PbSiO$_{3}$ (lead(II) metasilicate) (space group Pnma) by DFT (PBE) => density 5.72 g/cm³, energy above competing phases 15 meV/atom, cohesive energy 5.52 eV/atom; vs measured: PbSiO3 (P2/c): density = 6.49 g/cm³ (crystalline)
BaSrTiReO$_{6}$ (space group P4/nmm) by DFT (r2SCAN) => net magnetic moment 0.00 μB/atom
Ba$_{5}$Zn$_{2}$ON$_{4}$ (space group I4/mmm) by DFT (r2SCAN) => volume 22.3 Å³/atom
GdIr$_{6}$SnB$_{2}$ (gadolinium iridium tin boride) (space group P4/mmm) by DFT (PBE) => formation energy -0.29 eV/atom
LuZrN$_{2}$ (lutetium zirconium nitride) (space group R$\bar{3}$m) by DFT (r2SCAN) => density 9.74 g/cm³, cohesive energy 6.92 eV/atom, states at Fermi level 0.24 per eV per atom
Eu$_{2}$NiWO$_{6}$ (europium nickel tungsten oxide) (space group I4/m) by DFT (r2SCAN) => formation energy -2.62 eV/atom
Ba$_{3}$Nb$_{2}$Mo$_{2}$O$_{12}$ (barium niobium molybdenum oxide) (space group P4/mmm) by DFT (r2SCAN) => net magnetic moment 0.02 μB/atom
WMoCl6 (space group P2/c) by r2SCAN+U+rVV10 => largest atomic moment 2.13 μB, magnetisation 0.00 T, lead of parallel spins over the best other order -28 meV per magnetic atom
EuMg$_{2}$N$_{2}$ (europium magnesium nitride) (space group P$\bar{3}$m1) by DFT (PBE) => computed band gap 0.00 eV
Mn4SnTe2 (space group P4/nmm) by r2SCAN+rVV10 => net magnetic moment 0.00 μB/atom
Ra$_{2}$NdFeO$_{5}$ (radium neodymium iron oxide) (space group P2$_{1}$/c) by r2SCAN+U => volume 18.3 Å³/atom
RbAuBr$_{4}$ (rubidium tetrabromoaurate(III)) (space group C2/c) by hybrid DFT (HSE06) => computed band gap 2.44 eV